First-principles data

(100)-oriented CoPTe surface in Pmn21, slab thickness = 9.0 Å by HSE06 (remark: doubtful: it includes the strain energy of another functional's geometry) -> surface energy 1.19 J/m²
(101)-oriented Fe4Pt5Ni surface in P4/mmm, slab thickness = 10.6 Å by HSE06 (remark: doubtful: it includes the strain energy of another functional's geometry) -> surface energy 1.87 J/m²
Ni3Cu2 in R-3m, (10-11) surface, 4.3 Å film by EAM (force field) -> surface energy 2.97 J/m²
(10-10)-oriented Cd3S2Se surface in P63mc, slab thickness = 10.9 Å by r2SCAN -> surface energy 0.37 J/m²
(10-11)-oriented Ni6Zn8Ga surface in R-3, slab thickness = 11.1 Å by r2SCAN -> surface energy 1.55 J/m²
Sr2Cu3Al6 in P-62m, (10-10) surface, 13.4 Å film by rev-vdW-DF2 (remark: doubtful: it includes the strain energy of another functional's geometry) -> surface energy 1.01 J/m²
(110)-oriented SrCaPtAu surface in F-43m, slab thickness = 7.6 Å by LDA (remark: doubtful: it includes the strain energy of another functional's geometry) -> surface energy 0.79 J/m²
(11-20)-oriented PtAuAg2 surface in P-6m2, slab thickness = 4.2 Å by EAM (force field) -> surface energy 1.54 J/m²